First-principles data

1. P-3m1 CaMg2N2(0001) on Pn-3m Cu2O(111): r2SCAN+rVV10 with HSE06 band edges valence offset (film less substrate) 0.401 eV, conduction offset (film less substrate) 1.75 eV
2. InTaO4 (110) with a RbAlF4 (001) overlayer, lattice match 2: r2SCAN+rVV10 with HSE06 band edges valence offset (film less substrate) -0.552 eV, conduction offset (film less substrate) 3.75 eV
3. AlAs (110) with a ZnSe (110) overlayer: r2SCAN+rVV10 with HSE06 band edges valence offset (film less substrate) -0.535 eV, conduction offset (film less substrate) -0.173 eV; vs experiment: the interface of AlAs with ZnSe: valence band offset 0.2 eV (in size, (001) face, Se-rich interface)
4. Fm-3m PbS(100) on Fm-3m PbSe(100): r2SCAN+rVV10 with HSE06 band edges valence offset (film less substrate) -0.0253 eV, conduction offset (film less substrate) 0.107 eV
5. ScVO4 (101) with a FeAs2 (010) overlayer: r2SCAN+rVV10 with HSE06 band edges valence offset (film less substrate) 3.02 eV, conduction offset (film less substrate) 0.207 eV
6. Li3TaO4 (001) with an InGaP2 (100) [zincblende (110)] overlayer: r2SCAN+rVV10 with HSE06 band edges valence offset (film less substrate) 2.86 eV, conduction offset (film less substrate) -1.52 eV
7. P213 OsSi(110) on Fd-3m Ge(110): r2SCAN+rVV10 with HSE06 band edges valence offset (film less substrate) 0.0500 eV, conduction offset (film less substrate) 0.173 eV
8. Ba3P14 (010) with a NaI (100) overlayer: r2SCAN+rVV10 with HSE06 band edges valence offset (film less substrate) -0.859 eV, conduction offset (film less substrate) 1.17 eV